We ran PBEsol ΔSCF on r²SCAN+rVV10 geometries on a surface Hf atom (bonded to 6 O, and to N of the adsorbate; 2.9 Å below the adsorbate-free surface's top heavy atom) beside intact adsorbed Mo(NMe2)4 on HfO2 (amorphous, 6.7 surface OH per nm²) (coverage = 0.84/nm2) (remark: its lab check passed, but had no case like this; one small patch, and a learned potential made the glass; a lower magnetic state wasn't used; at best metastable, as a reacted form is lower; less sure, as electrons probably drifted into a level that the hole pulls down; less sure for a transition metal in a compound) and found that its ΔE_B(Hf 4f7/2) relative to the substrate line is 0.23 eV.